Calculated properties

Within DFT-r2SCAN, Ca1 Hf4 N5 (space group I4/m) is found to have a bulk modulus of 247 GPa.
In3 Ru1 (space group P4<sub>2</sub>/mnm) was studied in DFT-HSE06, where its lattice thermal conductivity in its best direction at 300 K by the Boltzmann equation in HSE06 equals 4.53 W/(m K).
tin(II) oxide (space group Cmce) was studied in HSE06 with spin-orbit coupling where it matters, at 300 K, where its density-of-states mass of the holes in HSE06 equals 1.64 mₑ.
Al2 C2 O2 Sc1 Y1 (space group R-3m) was studied in DFT-r2SCAN, where its formation energy equals -1.89 eV per atom.
Bi5 Li11 Ti1 (space group Cm) was studied in DFT-r2SCAN, where its volume equals 21.8 Å³ per atom.
Within a calculation of effective masses (r²SCAN on HSE06's structure, without spin-orbit coupling), digallium tetrabromide (space group Pnna) is found to have a distance from the electrons' edge to the other spin's of 0.00 eV, an electrons' distance to the next band at their edge of 0.07 eV, a holes' least distance to the next band, among the states near their edge of 0.00 eV, a hole mass in the lightest direction of 8.79 mₑ, a hole mass in the heaviest direction of 11.52 mₑ and a distance from the holes' edge to the other spin's of 0.00 eV.
Within DFT-r2SCAN, Al1 Pd6 Se2 (space group I-4m2) is found to have a formation energy of -0.43 eV per atom.
Ca1 Na1 O6 Ta2 (space group R32) was studied in r²SCAN, from the Fermi surface, where its mean plasma frequency equals 3.78 eV.
Au2 Sc7 Se2 (space group Imm2) was studied in DFT-r2SCAN, where its formation energy equals -1.02 eV per atom.
Within a calculation of effective masses (r²SCAN on HSE06's structure, without spin-orbit coupling), C1 N4 O2 Rb1 (space group C2/c) (remark: or more) is found to have an electron mass in the heaviest direction of 50 mₑ and a hole mass in the heaviest direction of 50 mₑ.
CaTh2Bi3 (space group Immm) was studied in r²SCAN+rVV10, where its formation energy equals -0.90 eV per atom.
calcium scandium oxide (space group Cmce) was studied in DFT-HSE06, where its computed band gap equals 4.97 eV.